First-principles data

Calculations on the Ba2Ga2O5 (1 0 0) surface (Pbca) with DFT-r2SCAN yield an adsorption energy of O from the exchange-correlation functional chosen for this run of 2.76 eV.